Simulation summary

compound, symmetry, system, method, remark, highest phonon wavenumber at q = 0 (without LO–TO splitting) [1/cm], observed
NaGaTe₂, "I4/mcm, tetragonal", -, PBEsol, without LO-TO splitting, 226, -
Cs₂CdGeCl₆, "Fm3̄m, cubic", -, PET-MAD-S 1.6 (machine-learned potential), without LO-TO splitting, 266, -
rock-salt zirconium monocarbide, -, (110)-plane biaxial strain: +1.5%, PBEsol, without LO-TO splitting, 442, "unstrained ZrC (Fm-3m): zone-centre TO phonon = 13 THz (zone-centre optical mode, TO and LO not distinguished)"
Cs₂KInBr₄, "P2/m, monoclinic", under 3 GPa, r2SCAN, without LO-TO splitting, 152, -